two-step (AB) thermal ALD of Mo on single-crystal Mo(110), A = MoOF₄, B = N₂H₄, doses: 10 Pa for 2 s then 100 Pa for 10 s, with 5 s purges by a mean-field microkinetic model on RPBE//rev-vdW-DF2 (worse than guessing on published processes) (remark: this model missed its lab check; saturation is unsure, as dense layers rebuild the surface; no growth of Mo, with solid Mo2N favoured; that may be false, as this functional puts deposition too far uphill) => net Mo deposition per ALD cycle at 200 °C 0.00 atoms/nm²
thermal-mode ALD of Mo₅Si₃, step 1 MoO₂Cl₂, step 2 Si₃H₈, on the Si-terminated Mo₅Si₃(110) growth surface, doses: 10 Pa for 2 s then 100 Pa for 10 s, with 5 s purges by a mean-field microkinetic model on optB88-vdW//rev-vdW-DF2 (worse than guessing on published processes) (remark: this model missed its lab check; some by-products' volatility is assumed; saturation is unsure, as dense layers rebuild the surface; no growth of Mo5Si3, with solid SiO2 favoured; that may be false, as this functional puts deposition too far uphill) => net Mo deposition per ALD cycle at 100 °C 0.00 atoms/nm², net Si deposition per ALD cycle at 100 °C 0.00 atoms/nm², net Mo deposition per ALD cycle at 200 °C 0.00 atoms/nm², net Si deposition per ALD cycle at 200 °C 0.00 atoms/nm², net Mo deposition per ALD cycle at 300 °C 0.00 atoms/nm², net Si deposition per ALD cycle at 300 °C 0.00 atoms/nm²